Calculated properties

LaPt<sub>2</sub>In<sub>5</sub> (Immm) by r2SCAN → computed energy gap including spin-orbit interaction 0.00 eV
BaRhAl<sub>2</sub> (Cmcm) by r2SCAN → plasma energy 3.64 eV, rms Fermi velocity ⟨v_F²⟩^(1/2) 4.96 ×10⁵ m/s, ρλ 20.7 ×10⁻¹⁶ Ω m², minimum plasma frequency 2.31 eV, largest principal value of ω<sub>p</sub> 4.31 eV, ρλ product along the best axis 16.5 ×10⁻¹⁶ Ω m²
Cr4ZnC2P (P-6m2) by r2SCAN → plasma energy 1.69 eV, rms Fermi velocity ⟨v_F²⟩^(1/2) 1.32 ×10⁵ m/s, ρλ 27.5 ×10⁻¹⁶ Ω m², minimum plasma frequency 0.64 eV, largest principal value of ω<sub>p</sub> 2.02 eV, ρλ product along the best axis 19.2 ×10⁻¹⁶ Ω m²
PdCu<sub>2</sub>Au<sub>9</sub> (P4/mmm) by r2SCAN → Re(ε) at 633 nm -8.4, imaginary part of the dielectric constant at a wavelength of 633 nm 8.6
Cd2OS (P3m1) by r2SCAN → N_4d(E<sub>F</sub>) of Cd in states/(eV·Cd atom) 0.002, N_2p(E<sub>F</sub>) of O in states/(eV·O atom) 0.002, N_3p(E<sub>F</sub>) of S in states/(eV·S atom) 0.036
La2Pt2Ge (Immm) by r2SCAN → interband imaginary permittivity ε″ at 0.5 eV 47, interband imaginary permittivity ε″ at 0.75 eV 35, interband imaginary permittivity ε″ at 1 eV 24, interband imaginary permittivity ε″ at 1.25 eV 26, interband imaginary permittivity ε″ at 1.5 eV 24, interband imaginary permittivity ε″ at 2 eV 21
K<sub>2</sub>HfI<sub>2</sub>Br<sub>4</sub> (I4/mmm) by HSE06 → computed bandgap 3.67 eV
WSeS (P-6m2) by r²SCAN+rVV10 → mean Bader basin volume V<sub>Bader</sub> of W 13.4 Å^3, mean Bader basin volume V<sub>Bader</sub> of Se 23.1 Å^3, mean Bader basin volume V<sub>Bader</sub> of S 21.4 Å^3